{"compound": "α-cristobalite SiO2(101) with 4.9 single silanols per nm²", "system": "band of the O-H stretch of hydrogen-bonded OH bonded to Si (mixed with the O-H stretch of hydrogen-bonded OH bonded to Hf and Si; one mode per cell) at the reacting site after the step O-HfI3* + H2O → O-HfI2(OH)* + HI (earlier: HfI4 binds at O-H and loses I as HI), 1.6 nm² cell", "method": "r2SCAN+rVV10", "remark": "the product may have lower forms", "mean length of the stretching bonds [Å]": 0.976, "Cartesian force constant between the bond's two atoms (along the bond) [eV/Å²]": 42.3, "share of the named motion in the band [%]": 72, "hydrogen-bond length from H to O [Å]": 1.81}